Calculated properties

When CGe2Si5 (P3m1, #156) is calculated with PBEsol, the volume per atom is 18.3 Å³ per atom.